Crystal & Method & Elastic tensor component C$_{11}$ [GPa] & Elastic tensor component C$_{12}$ [GPa] & Elastic tensor component C$_{44}$ [GPa] \\
\hline
B2 FeRh & DFT-r2SCAN & 296 & 176 & 110 \\